DFT results

Ti(CH3CH(CH3)O)(NH) adsorbed on the N/Ti-terminated TiN(100) surface was studied in rev-vdW-DF2, where its minimum bond length from adsorbed-species titanium to surface nitrogen equals 1.89 angstrom, its shortest Ti_ads–Ti_surf distance equals 2.83 angstrom, its minimum bond length from adsorbed-species oxygen to surface titanium equals 2.20 angstrom, its minimum bond length from adsorbed-species nitrogen to surface titanium equals 2.06 angstrom, its C-C bond length of the adsorbed species equals 1.52 angstrom and its d_Ti–O of the adsorbed species equals 1.95 angstrom.